Calculated properties

compound & symmetry & case & functional & remark & result \\
\hline
LaY(AsO$_4$)$_2$ & I$\bar{4}$, No. 82 & 600 K & r²SCAN & - & lattice contribution to the thermal conductivity 3.2 W/m-K; phonon thermal conductivity of the isotopically pure crystal 3.2 W/m-K; polycrystalline lattice thermal conductivity (100 nm grain size) 2.7 W/m-K; phonon thermal diffusivity 1.1 mm²/s; C$_V$ 3.02 MJ/(m³ K); heat-capacity-weighted anharmonic phonon linewidth as a percentage of frequency 2.8 \\
CaYCuS$_3$ & Cmcm, No. 63 & - & r2SCAN + SOC & - & 900 K intrinsic carrier concentration 1.2e+16 cm^-3 \\
iridium diphosphide & P2$_1$/c, No. 14 & - & r²SCAN & - & phonon cut-off frequency ν$_{max}$ 526 cm^-1; average phonon wavenumber 308 cm^-1; Debye characteristic temperature from the first moment of the phonon spectrum 591 K; width of the largest phonon bandgap 45 cm^-1; zero-point vibrational energy (ZPVE) 57.3 meV atom⁻¹; c$_v$ at 298 K 0.241 J/(g K) \\
As4Se3 & R-3m & - & r2SCAN + SOC & The undoped crystal's own electrons and holes change the coefficient by 10 μV/K or more up to 10¹⁹ per cm³ at 300 K, up to 10²⁰ at 600 K and up to 10²⁰ at 900 K, and the second set's often at heavier doping and lower temperature too. Those values, of which some even have their sign reversed, hang on the gap, and on giving electrons and holes the same relaxation time. r2SCAN usually makes a gap too narrow. HSE06 gives these bands a gap of 0.14 eV & Seebeck coefficient at zero doping and 300 K with 1/τ(E) ∝ DOS(E) 109 μV K⁻¹; Seebeck coefficient at zero doping and 600 K with 1/τ(E) ∝ DOS(E) 66 μV K⁻¹; Seebeck coefficient at zero doping and 900 K with 1/τ(E) ∝ DOS(E) 51 μV K⁻¹ \\